Within DFT (r2SCAN), V₃Cd₄C₂ [R3̄m] is found to have an atomic volume of 14.6 Å³ per atom. KY2PaO6 [P-3m1] was studied in hybrid DFT (HSE06), where its theoretical direct band gap equals 4.57 eV. Rb₂SiBr₄ [P2₁/m] was studied in derived from HSE06, and from the study of self-trapping (r2SCAN, with the carrier's self-interaction removed), where its theoretical band-gap energy reduced by the depth of the small hole polaron level equals 1.42 eV. NaLi₂Ge₃SeS₅ [P1̄] was studied in hybrid DFT (HSE06), where its theoretical E_gap equals 2.88 eV.